First-principles data

- gas-phase insertion reaction of SiCl$_2$ with Al(CH$_3$)$_2$Cl giving Al(SiCl$_2$CH$_3$)(CH$_3$)Cl: PW6B95-D3(BJ)//ωB97X-D3(BJ) molar reaction enthalpy Δ$_r$H at T = 298 K -147.5 kJ/mol